Simulation summary

* FeIr₂Ni (P-6m2): SevenNet-l3i5 (machine-learned potential) volume 12.6 Å³/atom
* ordered AlP₀.₅As₀.₅ (R3m): PET-OMAD-S (machine-learned potential) volume 21.6 Å³/atom
* ordered Zr₀.₂₅Ti₀.₇₅Si (Cc): r2SCAN meta-GGA volume 15.6 Å³/atom
* Pt2Pd2GeSi3 (Pm): PET-OMat-S (machine-learned potential) volume 15.6 Å³/atom